DFT results

Compound, System, Theory, Remark, Bond length Br-Si [Å], Height above the adsorbate-free surface's top heavy atom [Å]
bare (111)-oriented rhodium surface, "Br atom (bonded to Si) of intact adsorbed SiBr4, coverage 1.01 per nm²", r2SCAN+rVV10, "at best metastable, as a reacted form is lower", 2.20, 5.7